DFT results

formula, space group, case, theory, remark, surface energy σ [J/m2]
AgAl, Pmmn, "(0 0 1)-oriented surface, d_slab = 18.9 Å", PET-OMat-S (machine-learned potential), -, 1.12
VRh2Ga, I4/mmm, "(100) surface, 7.8 Å film", r²SCAN, -, 2.21
hexagonal yttrium disilicide, -, "(10-11)-oriented surface, d_slab = 13.1 Å", PET-MAD-S 1.6 (machine-learned potential), -, 0.67
Nb₅V, C2/m, "(1 1 0)-oriented surface, d_slab = 6.1 Å", r2SCAN+SOC, doubtful: it includes the strain energy of another functional's geometry, 2.53
Ba₅CaMg₄, P4/mmm, "(1 0 1)-oriented surface, d_slab = 4.2 Å", HSE, doubtful: it includes the strain energy of another functional's geometry, 0.49
ZnSiSb2, I-42d, "(110) surface, 12.8 Å film", r2SCAN+D4, -, 0.73
Sc2TiZn3, P4/mmm, "(110) surface, 9.1 Å film", GGA-PBEsol, -, 1.61
YWN₃, Cmcm, "(0 0 1)-oriented surface, d_slab = 12.0 Å", r2SCAN+rVV10+SOC, doubtful: it includes the strain energy of another functional's geometry, 1.49
BaSnS₃, Pnma, "(0 1 0)-oriented surface, d_slab = 5.9 Å", DFT-LDA, doubtful: it includes the strain energy of another functional's geometry, 0.73
SrCuSeF, P4/nmm, "(1 0 0)-oriented surface, d_slab = 4.0 Å", GGA-PBEsol, -, 0.58
BaSrBiF₂, I4mm, "(1 0 0)-oriented surface, d_slab = 4.1 Å", SevenNet-0 (machine-learned potential), -, 0.43
m-hafnium oxide, -, "(1 1 0)-oriented surface, d_slab = 7.2 Å", SevenNet-l3i5 (machine-learned potential), -, 1.26